With PET-OMat-S (machine-learned potential), we obtain for In substituting for Mo (In_Mo) (next to 1 S, 2 Se and 3 Te) in Mo3S2SeTe3 (space group #8) (1 in 15) (remark: doubtful: it includes the strain energy of another functional's geometry) a ΔE_sub of 3.29 eV.

With SevenNet-l3i5+D3(BJ) (machine-learned potential), we obtain for N substituting for O (N_O) (site 5 of 5) in Li4TeO5 (space group #2) (1 in 20) a ΔE_sub of 4.89 eV.

With PET-OMat-S (machine-learned potential), we obtain for Hf substituting for Sc (next to 5 Sb and 1 Te) in Sc4Sb3Te (space group Cmmm) (1 in 16) a ΔE_sub of 1.25 eV.

With hybrid DFT (HSE06), we obtain for Y substituting for La (Y_La) (3-fold site) in LaB2C (space group #166) (1 in 6) a density of states within about 0.4 eV of the Fermi energy of 0.214 states/eV per atom.